interfacial diffusion of Si at the Cu(111)/β-Si3N4(0001) coincidence interface, 9:1 surface unit cells, twist angle 0°, in-plane strain in Si3N4 of -0.3% and -0.3%
functional: RPBE
remark: the same calculation in r2SCAN missed its lab check; an idealized interface
E_m(Si_Cu–V_Cu) along [-101]: 1.37 eV
E_m(Si_Cu–V_Cu) along [1-21]: 1.37 eV

Al7BN8 (space group #8), Mn in an interstitial position (Mn_{i}), alloy with ordered site occupancies
functional: DD-RSH-CAM
remark: a lower state may be missing; less sure for a partly filled d or f shell; the carriers may be the host's own; a charge may not be stable; this method missed its lab check
(-/3-) transition level above the valence band: 5.57 eV
(-/3-) transition level below the conduction band: 0.33 eV

4H-SiC (space group P63mc), Re on Si's site, 4H polytype, charge +1, spin 1, on the quasi-cubic site of Si, about C3v symmetry, nucleus: C with 3 Si at 1.90 to 1.91 Å and 1 Re at 1.99 Å, 1.99 Å from the atom with the most spin
functional: HSE06 hybrid DFT
principal ¹³C hyperfine coupling constant of smallest magnitude: -13.3 MHz
middle principal component of the carbon-13 HFC tensor (ordered by magnitude): -13.3 MHz
principal ¹³C hyperfine coupling constant of largest magnitude: -16.3 MHz
part of the ¹³C hyperfine constant a_iso due to core-electron spin polarization: -0.23 MHz

amorphous-phase In2O3, O atom (bonded to 4 In; 3.78 Å from the defect) at interstitial H (charge -1; as a hydroxyl; nearest metals In at 2.5 Å, In at 2.6 Å, In at 2.7 Å, In at 2.8 Å and In at 2.9 Å)
functional: r2SCAN meta-GGA
remark: such values missed their lab check; a learned potential made the glass; it may ionize in a larger cell; metals trap two of the electrons, and in HSE06 such forms are almost never as stable as charge +1; includes a lasting rearrangement of the glass
¹⁷O quadrupole coupling constant (C_Q): 3.38 MHz
asymmetry parameter η of the electric field gradient tensor: 0.40

H/Ge(111) at a coverage of one H on every top-layer Ge atom, etch step (*Ge)SiH3 + HF(g) + H2O(g) → *GeH + H2O(g) + SiH3F(g) (HF breaking the last Si-Ge back bond, with H2O as the proton's relay), 1.25 nm² slab model
functional: RPBE//r²SCAN+rVV10
remark: r2SCAN+rVV10 missed its lab check on barriers
activation barrier relative to the adsorbed reactants: 1.13 eV
energy of the transition state with respect to the infinitely separated reactants: 0.92 eV
activation energy of the reverse reaction starting from the adsorbed products: 1.67 eV

gaseous Zr(SiMe3)(OMe)3, name: trimethoxo(trimethylsilyl)zirconium
functional: binary-encounter-Bethe (BEB) theory on Hartree-Fock orbitals with an ωB97M-V threshold
remark: not checked against measurements
total electron impact ionisation cross-section at 8 eV: 0.148 Å²
total electron impact ionisation cross-section at 10 eV: 0.805 Å²
total electron impact ionisation cross-section at 12 eV: 1.60 Å²
total electron impact ionisation cross-section at 15 eV: 4.23 Å²
total electron impact ionisation cross-section at 20 eV: 10.5 Å²
total electron impact ionisation cross-section at 30 eV: 19.8 Å²

amorphous In-Ga-Zn oxide (In:Ga:Zn = 1:1:2), H atom (of a hydroxyl; nearest O at 0.968 and 2.42 Å; its O has Zn at 1.98 Å (which has 4 O), In at 2.24 Å (6 O), In at 2.39 Å (6 O)) at interstitial H (charge -1; as a hydroxyl; nearest metals Zn at 2.4 Å, In at 2.6 Å, In at 2.7 Å, Ga at 2.9 Å and Zn at 2.9 Å)
functional: HSE06 on r²SCAN geometries
remark: such values missed their lab check, which had only other elements; a learned potential made the glass; it may ionize in a larger cell; metals trap two of the electrons, and in HSE06 such forms are almost never as stable as charge +1; includes a lasting rearrangement of the glass
²H NMR quadrupolar coupling parameter C_Q: 0.297 MHz
asymmetry parameter η of the electric field gradient tensor: 0.02

α-Al2O3(0001) (initially bare) modified by replacing O with 2 Cl, 5.1 nm⁻², recoil ejection of AlCl from the surface, kick along the outward normal to the group fragment of 1 Al and 1 Cl as a whole with ligands that it shared with its neighbours, which has 2 Al-O, 2 Al-Cl and 1 Cl-Al bonds to the surface and whose Al lies 4.32 Å below the highest atom, 1.37 nm² cell at 0 K
functional: r²SCAN molecular dynamics
remark: not checked against measurements; may be off, as the trajectory didn't conserve energy well; it passes close to another atom; the threshold for a recoil of one of its atoms alone could be quite different
E_th for ejection of Al as AlCl3: 9.71 eV